DFT results

[r2SCAN meta-GGA] silicon carbide in P6_3mc, C-site Si at the Si core of the vacancy-type Frank partial dislocation, 4H polytype, Burgers vector 1/4[0001], line along ⟨11-20⟩, fault plane (0001), lowest core structure found, one defect per 12.3 Å of line (remark: this method missed its lab check in Si; the clean core has a lower form, which was corrected for; the core shifts or is rebuilt, so it depends on the defects' spacing): binding energy to the dislocation (positive if they attract, Fermi level 0.57 eV above the valence band) = 4.07 eV, binding energy to the dislocation (positive if they attract, Fermi level 1.74 eV above the valence band) = 4.07 eV